Silicon-site antimony (site 4 of 8) in ZrTi2TaSi8 in Pmm2, #25 (with 12.5% antimony) was studied in DFT (LDA), where its density of states N(E) averaged over approximately E_F ± 0.4 eV equals 0.479 states/eV per atom.

Within DFT-PBEsol, C substituting for N in Ti3N2 in R-3c (25% C) is found to have a density of states N(E) averaged over approximately E_F ± 0.4 eV of 0.576 states/eV per atom.

Platinum-site nickel in PtCu2 in Immm, #71 (with 20% nickel) was studied in DFT-PBEsol, where its density of states N(E) averaged over approximately E_F ± 0.4 eV equals 0.562 states/eV per atom.

Neutral hydrogen in an interstitial position in HfZr4C2N3 in Cm, #8 (supercell of 30 atoms) was studied in r²SCAN+rVV10, where its density of states N(E) averaged over approximately E_F ± 0.4 eV equals 0.239 states/eV per atom.

Neutral oxygen in an interstitial position in delta-molybdenum mononitride in P63mc, #186 (supercell of 32 atoms) was studied in rVV10, where its density of states N(E) averaged over approximately E_F ± 0.4 eV equals 0.421 states/eV per atom.

Within DFT-PBE, a neutral missing carbon atom in rock-salt zirconium carbide (supercell of 32 atoms) is found to have a density of states N(E) averaged over approximately E_F ± 0.4 eV of 0.224 states/eV per atom.

Within DFT-PBEsol, a neutral germanium antisite on the silicon site (next to 1 Ge, 3 Mo, 4 Si and 2 W) in W2MoGe2Si4 in Fmm2, #42 (supercell of 27 atoms) is found to have a density of states N(E) averaged over approximately E_F ± 0.4 eV of 0.173 states/eV per atom.

A neutral platinum antisite on the aluminum site in W2PtCuAl8 in P4/mmm, #123 (supercell of 24 atoms) was studied in PW91, where its density of states N(E) averaged over approximately E_F ± 0.4 eV equals 0.332 states/eV per atom.

Cr2Ti2HfZrN6 in C2 was studied in DFT-PBEsol, where its density of states N(E) averaged over approximately E_F ± 0.4 eV equals 0.382 states/eV per atom, its degree of spin polarisation around E_F equals -8.45 % and its largest single-site spin moment (m_max) equals 2.068 Bohr magnetons.

Within DFT-r2SCAN, hafnium-site niobium (site 2 of 2) in WHfO4 in Pmmm, #47 (on 1 of 6 sublattice sites) (remark: doubtful: the cells may differ in a second way, such as a distortion that only some of them made, so their differences needn't come from the stated change) is found to have a density of states N(E) averaged over approximately E_F ± 0.4 eV of 0.454 states/eV per atom.

Within DFT-r2SCAN, a neutral missing zinc atom in C15 HfZn2 in Fd-3m, #227 (supercell of 24 atoms) is found to have a density of states N(E) averaged over approximately E_F ± 0.4 eV of 0.896 states/eV per atom.

HfZrMo4 in F-43m was studied in optB88-vdW, where its density of states N(E) averaged over approximately E_F ± 0.4 eV equals 0.614 states/eV per atom.

Within r²SCAN+SOC, a neutral missing carbon atom in WTiCAl in R3m, #160 (supercell of 28 atoms) is found to have a density of states N(E) averaged over approximately E_F ± 0.4 eV of 0.596 states/eV per atom.

Hf3ZrSe7Te in Cm, #8 was studied in PBE+D3(BJ), where its density of states N(E) averaged over approximately E_F ± 0.4 eV equals 0.147 states/eV per atom.

Within DFT (LDA), a neutral missing sulfur atom (site 4 of 4) in TiMo3S8 in P-6m2, #187 (supercell of 36 atoms) is found to have a density of states N(E) averaged over approximately E_F ± 0.4 eV of 0.203 states/eV per atom.

Within DFT-PBE, ZnCdMn4S8 in F-43m is found to have a density of states N(E) averaged over approximately E_F ± 0.4 eV of 0.619 states/eV per atom, a degree of spin polarisation around E_F of -70.35 % and a largest single-site spin moment (m_max) of 2.050 Bohr magnetons.